DFT results

1. ScAl3O6 (space group Cm), +1% biaxial strain in (100), no Poisson relaxation: DFT-PBE hole eff. mass (directional harmonic avg.) 2.829 m0, strain energy per atom 2.093 meV atom⁻¹, mean in-plane stress σ∥ (positive = tensile) 3.694 GPa
2. K2BaV4O12 (space group I-4): PBE+U V/N 18.7 Å3/atom
3. HfSnO4 (space group Cmmm): DFT-PBE (remark: without LO-TO splitting) highest Γ-point phonon frequency 738 cm-1
4. telluronevskite (Bi3TeSe2) (space group P-3m1): DFT-PBEsol calculated band gap 0.00 eV